Simulation summary

[HSE] cubic cadmium sulphide [F-43m, no. 216], point defect Bi_S (remark: not checked against measurements): E_ZPL (hole capture, initial charge -1) = 1.52 eV, E_rel (h⁺ capture at q = -1) = 0.40 eV, mean phonon energy of the q → q + 1 hole-capture transition with q = -1 = 23 meV, lower-bound estimate of the Huang–Rhys parameter S for hole trapping in charge state -1 = 17.7, classical activation barrier to radiationless hole capture at a centre of charge -1 = 0.78 eV, emission peak energy for radiative hole capture in charge state -1 = 1.12 eV
[DD-RSH-CAM] molybdenite (molybdenum disulphide) [P6_3/mmc, no. 194], point defect Sn_S: ZPL energy for electron capture by the 0 charge state = 0.74 eV, classical barrier for nonradiative electron capture in the 0 charge state = 0.59 eV, emission peak energy for radiative electron capture in charge state 0 = 0.59 eV
[HSE] MgZn3Se4 [P-43m], Sb on Mg's site, an ordered alloy: ZPL energy for electron capture by the +2 charge state = 2.04 eV, Franck–Condon shift for electron capture at charge +2 = 0.35 eV, average phonon energy ⟨ħω⟩ for electron trapping at a defect of charge +2 = 24 meV, lower bound on the electron–phonon coupling strength (Huang–Rhys S) for electron capture at defect charge +2 = 14.4, classical barrier for nonradiative electron capture in the +2 charge state = 2.06 eV, emission peak energy for radiative electron capture in charge state +2 = 1.69 eV
[r²SCAN with HSE06 band edges] AlGa7As8 [F-43m, no. 216], point defect Ta_i, ordered phase of the alloy (remark: a lower state may be missing): E_ZPL (hole capture, initial charge +1) = 0.77 eV, E_rel (h⁺ capture at q = +1) = 0.13 eV, emission bandwidth at 300 K for hole capture by a center of charge +1 = 0.20 eV